Simulation summary

TiB2 (10-11)/VS4 (11-1) was studied in r2SCAN+rVV10 (remark: this method failed a lab check: work of separation), where its work of interfacial separation equals 2.09 J/m^2.

MoSe2 (0001)/As2Se3 (010) was studied in r2SCAN+rVV10, where its work of interfacial separation equals 0.29 J/m^2, its shortest interatomic distance across the interface equals 3.28 Å and its interfacial dipole equals 0.00 eV.